| compound | case | functional | remark | calculated band gap (counting any defect levels) [eV] |
|---|---|---|---|---|
| layered hexagonal (held flat) AlN with compensating vacancies on 2.08% of the cation sites and compensating vacancies on 2.08% of the N sites | stress-free, Al47N47 cell | HSE06 on r2SCAN+rVV10 geometries | this method missed its lab check | 2.5 |